Task: estimate the HISS result for Se substituting for Ge in alpha-PbO2-type GeO2 (Pbcn) (1 in 8).
Answer: calculated largest Eg near the Fermi energy 4.217 eV and calculated energy of the lowest unoccupied state relative to the highest occupied state 4.217 eV
Experimentally, undoped GeO2 (amorphous) has an optical gap of 5.63 eV.

Task: estimate the r²SCAN result for a Pt atom occupying a Si lattice site (site 1 of 2) in orthorhombic silicon dioxide (P2_12_12_1, #19) (6.25% Pt doping).
Answer: calculated largest Eg near the Fermi energy 2.770 eV and calculated energy of the lowest unoccupied state relative to the highest occupied state 0.704 eV
When undoped SiO2 (quartz, P3121) is measured, the band gap is 9.0 eV (approximate).